Simulation summary

LiVPtZn [F-43m, No. 216]
functional: HSE
theoretical electronic band gap: 0.82 eV

La4SeS3O4 [Cm, No. 8], at 6 GPa
functional: PBEsol+D3
theoretical electronic band gap: 1.13 eV

ordered Mg0.25Hg0.75Se0.75Te0.25 [P3m1, No. 156], -1.5% biaxial strain in the (11-20) plane
functional: HSE
theoretical electronic band gap: 0.00 eV

ordered BiSbS0.5Te2.5 [P2/m, No. 10], +1.5% biaxial strain in the (001) plane, other dimensions held
functional: B1WC
theoretical electronic band gap: 0.63 eV

Fe9Co2Mn [P4/mmm, No. 123]
functional: DFT-LDA
theoretical electronic band gap: 0.00 eV

La2Si2O7 (lanthanum disilicate) [C2/m, No. 12], at 10 GPa
functional: rSCAN
theoretical electronic band gap: 5.17 eV

RuGaC [P21/m, No. 11]
functional: mBEEF
theoretical electronic band gap: 0.00 eV

ordered AuGaTe0.25Se1.75 [Pm, No. 6]
functional: HSE
theoretical electronic band gap: 1.72 eV

Y3Si2C2 [I4/mmm, No. 139], on the lattice of U3Si2C2
functional: GGA-PBEsol
theoretical electronic band gap: 0.00 eV

W (tungsten) [Fd-3m, No. 227], +1.5% biaxial strain in the (001) plane
functional: HSE
theoretical electronic band gap: 0.00 eV
measured: unstrained W (phase not stated): band gap = 0 eV (a metal, no gap)

AlW4 [I4/m, No. 87]
functional: HISS
theoretical electronic band gap: 0.00 eV

Cs2SeS2 [Cmc21, No. 36], -3% uniaxial strain along [001], other dimensions held
functional: HSE
theoretical electronic band gap: 2.23 eV

LiNbCl6 [R-3]
functional: HSE
theoretical electronic band gap: 3.16 eV

Na2SnI4 [Cmmm]
functional: DD-RSH-CAM
theoretical electronic band gap: 3.61 eV

WPdNi2Ge2 [P4mm, No. 99], +1.12% shear strain between [110] and [001]
functional: optPBE-vdW
theoretical electronic band gap: 0.00 eV

Sc2GaSb [Cmcm, No. 63], -1.2% uniaxial strain along [001]
functional: HSE
theoretical electronic band gap: 0.00 eV